r2SCAN+rVV10 gives a neutral O vacancy in BiLi3O4 [No. 13] (oxygen-rich environment) an E_f of 1.77 eV.
r²SCAN predicts that MgPt5Ag2 [P2/m] has a V/N of 15.7 A^3/atom.
r²SCAN gives a GdLiKF5(011) slab [No. 14] a surface energy of 0.48 J m-2.
r²SCAN predicts that Fe3VB4 [No. 11] has a bulk modulus K of 250 GPa.